Simulation summary

| crystal | space group | case | method | result |
|---|---|---|---|---|
| KFeO2 | Pna21 | transition: Néel | r2SCAN+U fit to orders | MFA antiferromagnetic transition temperature T_N by energy-mapping analysis 1267 K; Weiss constant from a fit to ordered spin states -1331 K; width of the magnon spectrum from mapping the energies of magnetic orders onto a spin model 130 meV; magnon speed from a fit to the energies of magnetic configurations 40.4 km/s |
| titanium(III) oxide chloride | Pmmn | transition: Néel | r2SCAN+rVV10 fit to orders, mean field | MFA antiferromagnetic transition temperature T_N by energy-mapping analysis 187 K |